First-principles data

Q: What does DFT-HSE06 give for Cd3HgTe4 (Amm2) (remark: doubtful: it includes the strain energy of another functional's geometry)?
A: The mixing energy relative to CdTe and HgTe in the P42/mnm structure is 2.047 meV per atom.

Q: What does PBE0 give for ordered Cd0.5Hg0.5Te (Pmn2_1) (remark: doubtful: it includes the strain energy of another functional's geometry)?
A: The mixing energy relative to CdTe and HgTe in the P42/mnm structure is -0.168 meV per atom.